Ge (Fd-3m), interstitial Na at the 30° Shockley partial, Burgers vector 1/6⟨112⟩, line along ⟨110⟩, glide plane (111), core structure: glide set, with its core atoms paired along the line, one defect per 16.1 Å of line; r²SCAN (remark: this method missed its lab check in Si); binding energy to the dislocation (positive = attractive) at a Fermi level 0.09 eV above the VBM: 1.33 eV; binding energy to the dislocation (positive = attractive) at a Fermi level 0.23 eV above the VBM: 1.33 eV
GaAs (F-43m), Ga vacancy at the Ga core of the Frank partial of vacancy type, Burgers vector 1/3⟨111⟩, line along ⟨110⟩, fault plane (111), lowest core structure found, one defect per 16.0 Å of line; HSE06 on r2SCAN geometries (remark: the same calculation in r2SCAN missed its lab check in Si; includes the potential of a charged line, which depends on the cell; may include the metastable core's own relaxation); binding energy to the dislocation (positive = attractive) at a Fermi level 0.1 eV above the VBM: 2.69 eV; binding energy to the dislocation (positive = attractive) at a Fermi level 1.22 eV above the VBM: 1.85 eV
Si (silicon) (Fd3̄m, No. 227), N_Si at the perfect screw dislocation, Burgers vector 1/2⟨110⟩, line along ⟨110⟩, core structure: glide set, reconstructed with a double period, one defect per 15.4 Å of line; r²SCAN (remark: this method missed its lab check; the clean core has a lower form, which was corrected for); binding energy to the dislocation in charge state 0 (positive = attractive): 1.54 eV; binding energy to the dislocation in charge state +1 (positive = attractive): 1.44 eV
SiC (F-43m), B on Si's site at the C core of the Lomer edge dislocation, Burgers vector 1/2⟨110⟩, line along ⟨110⟩, glide plane (001), core structure: 5/7 ring, one defect per 12.3 Å of line; HSE06 on r2SCAN geometries (remark: the same calculation in r2SCAN missed its lab check in Si; the crystal between the cell's cores is strongly sheared); binding energy to the dislocation (positive = attractive) at a Fermi level 0.34 eV above the VBM: 2.40 eV; binding energy to the dislocation (positive = attractive) at a Fermi level 2.18 eV above the VBM: 1.03 eV
ZnO (zinc(II) oxide) (P6₃mc, No. 186), Hg replacing Zn at an edge-type threading dislocation with an a-type Burgers vector, Burgers vector 1/3⟨11-20⟩, line along [0001], glide plane (1-100), core structure: 8 ring, one defect per 10.4 Å of line; HSE06 on r2SCAN geometries (remark: the same calculation in r2SCAN missed its lab check in Si); binding energy to the dislocation in charge state 0 (positive = attractive): 0.93 eV
Ta (tantalum metal) (Im3̄m, No. 229), nitrogen interstitial at an edge dislocation with Burgers vector b = 1/2⟨111⟩, Burgers vector 1/2⟨111⟩, line along ⟨112⟩, glide plane (110), one defect per 8.0 Å of line; r2SCAN on PBEsol geometries (remark: this method missed its lab check); segregation energy to the dislocation, sign chosen so that positive means attraction: 0.28 eV
C (carbon) (Fd3̄m, No. 227), interstitial nitrogen atom at a 30° Shockley partial dislocation, Burgers vector 1/6⟨112⟩, line along ⟨110⟩, glide plane (111), core structure: glide set, with its core atoms paired along the line, one defect per 10.1 Å of line; dielectric-dependent r2SCAN hybrid on r2SCAN geometries (remark: the same calculation in r2SCAN missed its lab check in Si); binding energy to the dislocation in charge state 0 (positive = attractive): 4.43 eV
Nb (niobium metal) (Im3̄m, No. 229), substitutional Ru (Nb site) at the 1/2⟨111⟩ dislocation of edge character, Burgers vector 1/2⟨111⟩, line along ⟨112⟩, glide plane (110), one defect per 8.0 Å of line; RPBE on PBEsol geometries (remark: the same calculation in r2SCAN missed its lab check in other metals); segregation energy to the dislocation, sign chosen so that positive means attraction: 0.13 eV
Au (gold) (Fm3̄m, No. 225), In solute substituting for Au at the 60° dislocation with Burgers vector 1/2⟨110⟩, Burgers vector 1/2⟨110⟩, line along ⟨110⟩, glide plane (111), one defect per 8.7 Å of line; r2SCAN on PBEsol geometries (remark: this method missed its lab check in other metals); segregation energy to the dislocation, sign chosen so that positive means attraction: 0.13 eV
GaSb (F-43m), C on Sb's site at the Ga core of the 90° Shockley partial, Burgers vector 1/6⟨112⟩, line along ⟨110⟩, glide plane (111), core structure: glide set, with the double-period reconstruction, one defect per 17.3 Å of line; r²SCAN (remark: this method missed its lab check in Si; includes the potential of a charged line, which depends on the cell); binding energy to the dislocation (positive = attractive) at a Fermi level 0.07 eV above the VBM: 0.32 eV; binding energy to the dislocation (positive = attractive) at a Fermi level 0.37 eV above the VBM: 0.20 eV
InP (F-43m), Sn on In's site at the P core of the 30° Shockley partial, Burgers vector 1/6⟨112⟩, line along ⟨110⟩, glide plane (111), core structure: glide set, with its core atoms paired along the line, one defect per 16.7 Å of line; dielectric-dependent r2SCAN hybrid on r2SCAN geometries (remark: the same calculation in r2SCAN missed its lab check in Si; only the best place tried, as it's hardly bound or is repelled; includes the potential of a charged line, which depends on the cell); binding energy to the dislocation in charge state +1 (positive = attractive): 0.02 eV
GaP (gallium(III) phosphide) (F4̄3m, No. 216), In_Ga at the P core of the 90° Shockley partial dislocation, Burgers vector 1/6⟨112⟩, line along ⟨110⟩, glide plane (111), core structure: glide set, with the double-period reconstruction, one defect per 15.4 Å of line; r²SCAN (remark: this method missed its lab check in Si; the core shifts or is rebuilt, so it depends on the defects' spacing; includes the potential of a charged line, which depends on the cell); E_b to the dislocation (E_b > 0 attractive), E_F at midgap, q_core = -2, q_bulk = 0: 0.72 eV
AlN (aluminum nitride) (P6₃mc, No. 186), C interstitial at an a-type TED, Burgers vector 1/3⟨11-20⟩, line along [0001], glide plane (1-100), core structure: 4 ring, one defect per 10.0 Å of line; r²SCAN (remark: this method missed its lab check in Si; the clean core has a lower form, which was corrected for; the core shifts or is rebuilt, so it depends on the defects' spacing); binding energy to the dislocation (positive = attractive) at a Fermi level 0.56 eV above the VBM: 5.25 eV; binding energy to the dislocation (positive = attractive) at a Fermi level 3.09 eV above the VBM: 5.80 eV
ZnS (zinc(II) sulfide) (F4̄3m, No. 216), Ag_i at the Zn-terminated core of the 30° Shockley partial, Burgers vector 1/6⟨112⟩, line along ⟨110⟩, glide plane (111), core structure: glide set, unreconstructed, one defect per 15.2 Å of line; r²SCAN (remark: this method missed its lab check in Si); binding energy to the dislocation in charge state 0 (positive = attractive): 1.65 eV
Zr (zirconium) (P6₃/mmc, No. 194), Ti_Zr at an edge ⟨a⟩ dislocation with a prismatic glide plane, Burgers vector 1/3⟨11-20⟩, line along [0001], glide plane (1-100), one defect per 10.2 Å of line; r2SCAN on PBEsol geometries (remark: this method missed its lab check in other metals); segregation energy to the dislocation, sign chosen so that positive means attraction: 0.25 eV
GaN (gallium(III) nitride) (P6₃mc, No. 186), Co substituting for Ga at a c-type threading screw dislocation (TSD), Burgers vector [0001], line along [0001], lowest core structure found, one defect per 10.4 Å of line; dielectric-dependent r2SCAN hybrid on r2SCAN geometries (remark: the same calculation in r2SCAN missed its lab check in Si); E_b to the dislocation (E_b > 0 attractive), E_F at midgap, q_core = 0, q_bulk = -1: 1.67 eV
CdTe (cadmium telluride) (F4̄3m, No. 216), Al on Cd's site at the Te core of the Frank partial of interstitial type, Burgers vector 1/3⟨111⟩, line along ⟨110⟩, fault plane (111), lowest core structure found, one defect per 18.5 Å of line; dielectric-dependent r2SCAN hybrid on r2SCAN geometries (remark: the same calculation in r2SCAN missed its lab check in Si; includes the potential of a charged line, which depends on the cell); binding energy to the dislocation in charge state +1 (positive = attractive): 0.41 eV
AlSb (F-43m), Te on Sb's site at the Sb core of the 90° Shockley partial, Burgers vector 1/6⟨112⟩, line along ⟨110⟩, glide plane (111), core structure: glide set, with the double-period reconstruction, one defect per 17.5 Å of line; HSE06 on r2SCAN geometries (remark: the same calculation in r2SCAN missed its lab check in Si; the core shifts or is rebuilt, so it depends on the defects' spacing; includes the potential of a charged line, which depends on the cell); E_b to the dislocation (E_b > 0 attractive), E_F at midgap, q_core = -2, q_bulk = +1: 0.85 eV; binding energy to the dislocation in charge state +1 (positive = attractive): -0.11 eV